DFT results

[r²SCAN] β-selenium dioxide, Cr_Se (site 2 of 2), 1-in-8 replacement (remark: doubtful: it includes the strain energy of another functional's geometry): ΔE_sub = -2.77 eV
[HSE] Bi4V2O11 [P-1], W substituting for V, 1 in 4: ΔE_sub = 1.69 eV
[r²SCAN] ordered Fe3Sn0.5Si0.5 [P4/mmm], Ge_Sn, 1-in-4 replacement (remark: doubtful: it includes the strain energy of another functional's geometry): ΔE_sub = -0.58 eV
[PET-OMat-S (machine-learned potential)] MgSc4Zr [P4/mmm], Lu_Sc (next to 8 Sc and 4 Zr), 1-in-16 replacement: ΔE_sub = 0.09 eV
[HSE] Tl2CuAsO4 [P21], Si_As, 1-in-4 replacement: ΔE_sub = -3.86 eV
[MACE-MPA-0 (machine-learned potential)] Mg2ZrPt3 [P4/mmm], Sc_Zr, 1-in-4 replacement: ΔE_sub = -0.51 eV
[HSE06+D3(BJ)] Sb6Se2Te7 [P1], Bi_Sb (site 6 of 6), 1-in-12 replacement: ΔE_sub = -0.32 eV
[GGA-PBEsol] Y2IrNi [Fm-3m], Zr_Y, 1-in-16 replacement: ΔE_sub = -0.10 eV
[r²SCAN] Au4In5Sn3 [Cm], Al_In (site 3 of 5), 1-in-15 replacement: ΔE_sub = 0.06 eV
[r²SCAN] Ti3VSi8 [C2], Ga_Si (site 5 of 6), 1-in-24 replacement: ΔE_sub = -0.11 eV
[TM] Ga2Al2BAs5 [R3m], Ge_Al (site 2 of 2), 1-in-8 replacement (remark: doubtful: it includes the strain energy of another functional's geometry): ΔE_sub = 1.47 eV
[r²SCAN] YAu2Si2 [I4/mmm], In_Si, 1-in-10 replacement: ΔE_sub = 0.47 eV
[HSE] CaAlSi [I41md], Sb substituting for Si, 1 in 10: ΔE_sub = -0.25 eV
[rMS-RPBEl] Nb6CP2 [C2/m], Ti substituting for Nb (14-fold site), 1 in 18 (remark: doubtful: it includes the strain energy of another functional's geometry): ΔE_sub = -0.43 eV
[r²SCAN] ordered Hg0.25Zn0.75Te [Pmn21], S_Te (site 1 of 3), 1-in-16 replacement: ΔE_sub = -0.33 eV
[r2SCAN+rVV10] germanium disulfide [Fdd2], Mn_Ge (site 1 of 2), 1-in-12 replacement (remark: doubtful: it includes the strain energy of another functional's geometry): ΔE_sub = 0.05 eV
[PET-MAD-S 1.6+D3(BJ) (machine-learned potential)] Zr2TiS2Se4 [P3m1], Nb_Zr (next to 6 Se), 1-in-8 replacement: ΔE_sub = 1.84 eV
[vdW-DF2] BaAu4In6 [P-6m2], Pb_In (11-fold site), 1-in-18 replacement (remark: doubtful: it includes the strain energy of another functional's geometry): ΔE_sub = -0.03 eV
[GGA-PBEsol] ordered Hf1.5Ti1.5Al [Pmmm], Sn_Al, 1-in-8 replacement: ΔE_sub = -0.14 eV
[GGA-PBEsol] fluorite-type platinum dialuminide, W_Pt, 1-in-8 replacement: ΔE_sub = 4.97 eV
[GGA-PBEsol] TiNi2ZnAl4 [I4/mmm], Zr substituting for Ti, 1 in 4 (remark: doubtful: it relaxed to a cell whose proportions differ from the given one's by over 8%): ΔE_sub = -0.25 eV
[GGA-PBEsol] double perovskite barium lutetium tantalate, Y_Ba, 1-in-8 replacement: ΔE_sub = 1.42 eV
[SevenNet-l3i5 (machine-learned potential)] Th5Pb4 [P63/mcm], Cd_Pb (8-fold site), 1-in-16 replacement: ΔE_sub = 0.42 eV
[HSE] MgHOF [Pnma], P_O, 1-in-8 replacement: ΔE_sub = 7.14 eV
[GGA-PBEsol] K3NO3 [I4cm], Cl_O (6-fold site), 1-in-12 replacement: ΔE_sub = -1.01 eV
[GGA-PBEsol] PtIn2 [Fm-3m], Na_In, 1-in-16 replacement (remark: doubtful): ΔE_sub = 0.59 eV
[BLYP] wolframite indium tantalate [P2/c], C_O (next to 1 In and 2 Ta), 1-in-16 replacement: ΔE_sub = 7.63 eV
[rVV10] Mo3VSe8 [P-6m2], Cr_Mo (site 2 of 2), 1-in-9 replacement: ΔE_sub = 0.74 eV
[r2SCAN+SOC] HfSe [I41md], I_Se, 1-in-18 replacement (remark: doubtful: it includes the strain energy of another functional's geometry): ΔE_sub = 3.38 eV
[r²SCAN] HfWTi2C4 [R-3m], N_C (next to 3 Hf and 3 Ti), 1-in-16 replacement: ΔE_sub = -2.01 eV
[r²SCAN] MnFePt3Ni3 [P-4m2], Cr_Mn, 1-in-4 replacement: ΔE_sub = 0.83 eV
[PET-OMat-S (machine-learned potential)] BeZnS2 [P-4m2], P_S, 1-in-16 replacement: ΔE_sub = 2.10 eV